amorphous SiO2 of ordinary density, built by bond switching, reaction Si-O + NH3 → Si-NH2 + H-O of one molecule with one Si-O bond, at one 1.63 Å bond picked for a low transition state, with the attacked Si bonded to 4 O, and the leaving O to 2 Si at an angle of 133° to the bond by PBE0-D3(BJ) on r2SCAN+rVV10 geometries (remark: the same calculation in r2SCAN+rVV10 missed its lab check on reaction energies; the glass is a bond-switching model) => reaction energy (from the free gas and the empty glass, negative if favourable) -0.06 eV
CH₃N(CH)CH₃(ads) → N(CH₃)₂(ads) + CH(ads) on mixed-terminated (Al/Ni) NiAl(110) by rev-vdW-DF2 (remark: this method missed its lab check) => activation barrier from the adsorbed reactant 0.90 eV
(001) face of silicon (2×1 structure, rest of the surface covered with H), band of the symmetric Si-H stretch of SiH3 bonded to Si (2 modes per cell) at the reacting site after the step Si2H6(g) → SiH3* + SiH3* (at the two atoms of one dimer (bare Si and bare Si)), 2.4 nm² supercell by r2SCAN+rVV10 (remark: the product may have lower forms) => harmonic wavenumber (intensity-weighted mean) 2197 cm-1, anharmonic wavenumber (Morse estimate) 2119 cm-1, harmonic wavenumber with D in place of H 1563 cm-1
a-In–Ga–Zn–O with cation ratio In:Ga:Zn = 4:2:3, O atom (bonded to 3 In and 1 Zn; 2.91 Å from the defect) at interstitial H (charge +1; as a hydroxyl; nearest metals Zn at 2.3 Å, Zn at 2.6 Å, Zn at 2.7 Å, In at 2.8 Å and In at 2.8 Å) by LAK on r2SCAN geometries (remark: such values missed their lab check; a learned potential made the glass) => quadrupole coupling C_Q of ¹⁷O 1.55 MHz
C-adatom-covered C49-TiSi₂(021) (Si-terminated, axes a < c < b), 1.36 nm² surface supercell by rev-vdW-DF2 (remark: not checked against measurements) => mean formation energy per adsorbate (0.7 per nm², against CH4(g) and H2(g)) 1.26 eV, mean formation energy per adsorbate (2.2 per nm², against CH4(g) and H2(g)) 1.26 eV, mean formation energy per adsorbate (3.7 per nm², against CH4(g) and H2(g)) 1.26 eV, mean formation energy per adsorbate (5.9 per nm², against CH4(g) and H2(g)) 1.66 eV, mean formation energy per adsorbate (7.4 per nm², against CH4(g) and H2(g)) 1.77 eV
B at the coincidence heterointerface of Rh(111) on Si-terminated 3C-SiC(111), A = 0.75 nm² per solute, coincidence lattice of 4:3 surface meshes, azimuthal rotation 30°, SiC strained by 0.7% and 0.7% by PBEsol (remark: the same calculation in r2SCAN missed its lab check; an idealized interface, with no sites tried inside the SiC; a lower, rearranged form isn't counted; the conductor would break within itself first; includes a transfer of charge that parted faces wouldn't have) => Rice-Wang change in the work of separation per solute atom (negative if embrittling) (solute on the SiC fracture surface) -0.42 eV
bulk NiCl2 (R-3m), etch reaction NiCl2(s) + CF3COOH(g) → NiCl(CF3COO)(g) + HCl(g) by rev-vdW-DF2//r2SCAN+rVV10 (remark: only r2SCAN+rVV10 has a lab check's verdict) => overall reaction energy per atom removed 2.48 eV
amorphous In-Ga-Zn oxide (In:Ga:Zn = 3:1:2), O atom (of a hydroxyl; neighbours Zn at 1.99 Å (which has 4 O), Zn at 2.04 Å (3 O), In at 2.40 Å (6 O); H at 0.995 Å; 1.0 Å from the defect) at interstitial H (charge -1; as a hydroxyl; nearest metals Zn at 2.4 Å, Zn at 2.4 Å, Zn at 2.5 Å, In at 2.8 Å and In at 2.9 Å) by LAK on r2SCAN geometries (remark: such values missed their lab check; a learned potential made the glass; metals trap two of the electrons, and in HSE06 such forms are almost never as stable as charge +1) => quadrupole coupling C_Q of ¹⁷O -4.59 MHz, field-gradient asymmetry η 0.25
AlN (P6₃mc), wurtzite, (0001)[1-100] shear at a fixed hydrostatic pressure of 8 GPa, other stress components relaxed, stress and strain relative to the hydrostatic state by r²SCAN (remark: on a k-mesh that may miss the band edges) => calculated band gap (at 17.5% shear strain) 4.60 eV, calculated band gap (at 21% shear strain) 4.45 eV, calculated band gap (at 24.5% shear strain) 4.33 eV, calculated band gap (at 28% shear strain) 4.09 eV, calculated band gap (at 31.5% shear strain) 3.76 eV
the second transition state in the aqueous cleavage of the Si-N bond of SiH3-NHSiH3 (a cluster model of hydrogen-rich nitride or polysilazane) by HF with H3O⁺, 3 further explicit waters, etchant at 1 mol/L, its parts already together, associative path; at this point: Si-N breaks by B3LYP-D4/C-PCM => Si-N distance (bond to the leaving group) 2.971 Å, magnitude of the imaginary frequency 72 cm-1
gas-phase dissociative ionization e⁻ + GaMe2Ph → GaMe2⁺ + Ph + 2 e⁻ by PBE0-D3(BJ)//ωB97X-D3(BJ) (remark: not checked against measurements) => thermochemical threshold energy at 0 K 9.52 eV
gaseous Ta(OH)2⁺, cation of: dihydroxotantalum by ωB97M-V//ωB97X-D3(BJ) (remark: a ground state's spin is unsure) => ground-state spin multiplicity 3
4H-SiC (P63mc), Li on C's site, 4H polytype, quasi-cubic (k) C site, charge +3, Li relaxed off the site, like an interstitial beside a vacancy, no free-carrier scattering, 1e20 defects/cm³ by PBEsol (partly with r2SCAN force constants) + T-matrix and Boltzmann transport (remark: the same calculation in r2SCAN missed its lab check on dopants that give free carriers; the defect's scattering is probably a little low; from a small supercell, whose images affect the defect strongly) => mean phonon-defect scattering rate from the force-constant change alone (2 THz) 0.84 ns⁻¹, mean phonon-defect scattering rate from the force-constant change alone (3 THz) 110 ns⁻¹, mean phonon-defect scattering rate from the force-constant change alone (4 THz) 37 ns⁻¹, mean phonon-defect scattering rate from the force-constant change alone (6 THz) 140 ns⁻¹, mean phonon-defect scattering rate from the force-constant change alone (8 THz) 120 ns⁻¹, mean phonon-defect scattering rate from the force-constant change alone (12 THz) 150 ns⁻¹
a vacancy of S in free-standing monolayer WS2 (2H) under 2% biaxial tension by dielectric-dependent range-separated hybrid r2SCAN (remark: such values missed their lab check) => transition level above valence band (0/-1) 2.02 eV, transition level below conduction band (0/-1) 0.40 eV, transition level relative to the vacuum level (0/-1) -4.30 eV
an O vacancy in amorphous Ga2O3, mean over sites by DD-PBE0 + transition-state theory with r2SCAN prefactors (remark: a learned potential made the glass; not checked against measurements) => log10 of the lowest-barrier hop's rate per second (charge +2, the vacancy moves, at 100 °C) 4.8, log10 of the lowest-barrier hop's rate per second (charge +2, the vacancy moves, at 250 °C) 7.1, log10 of the lowest-barrier hop's rate per second (charge +2, the vacancy moves, at 400 °C) 8.4
Ni₂Ga₃ (P-3m1) by RPBE (remark: not checked against measurements) => Fermi surface area summed over both spins 22.2 Å⁻², mean Fermi velocity 7.51 ×10⁵ m/s, density of states at the Fermi level 0.306 states/(eV atom)